hybrid DFT (HSE06) predicts that HgZn₄S₂Te₃ (No. 160) (remark: doubtful: it includes the strain energy of another functional's geometry) has a formation energy of -0.57 eV/atom. DFT-PBEsol predicts that Sc₅Sb₃S (No. 193) has a formation energy of -1.24 eV/atom. PET-OMat-S (machine-learned potential) gives diindium selenide (No. 63) a formation energy of -0.31 eV/atom. optB88-vdW predicts that InGaSTe (R3m) (remark: doubtful: it includes the strain energy of another functional's geometry) has a formation energy of -0.47 eV/atom. rVV10 predicts that a 2D slab of Y₂GeCl₂ (No. 164) (layer count 1) has a formation energy of -1.73 eV/atom. LAK gives Bi₂Te₂Se (No. 11) (remark: doubtful: it includes the strain energy of another functional's geometry) a formation energy of -0.13 eV/atom. Measurements on Bi2Te2Se (R-3m) find a formation enthalpy of -112 kJ/mol. r²SCAN+SOC predicts that Hg2ZnTe3 (Cc) (remark: doubtful: it includes the strain energy of another functional's geometry) has a formation energy of -0.33 eV/atom. PET-OMat-S (machine-learned potential) predicts that Ti₂InN (No. 194) has a formation energy of -1.11 eV/atom. DFT-PBEsol gives La3Mn2N5 (Immm) (remark: not the ground state) a formation energy of -1.07 eV/atom. WC gives Sr₆TiO₈ (No. 225) (remark: doubtful: it includes the strain energy of another functional's geometry) a formation energy of -3.15 eV/atom. PET-MAD-S 1.6 (machine-learned potential) gives Cd₂Pb₂P₃Sb (No. 5) a formation energy of 0.03 eV/atom. PBEsol+D3(BJ) predicts that Al₄P₂BiAs (No. 82) has a formation energy of -0.26 eV/atom. SCAN+rVV10 predicts that VRuAg₂ (No. 129) (remark: doubtful: it includes the strain energy of another functional's geometry) has a formation energy of -0.08 eV/atom. hybrid DFT (HSE06) predicts that Ag₇Al₃ (No. 2) (remark: doubtful: it includes the strain energy of another functional's geometry) has a formation energy of -0.05 eV/atom. hybrid DFT (HSE06) predicts that ZrNiCu4 (F-43m) has a formation energy of -0.12 eV/atom. hybrid DFT (HSE06) gives Ru₃PtNi₂ (No. 51) (remark: doubtful: it includes the strain energy of another functional's geometry) a formation energy of 0.26 eV/atom.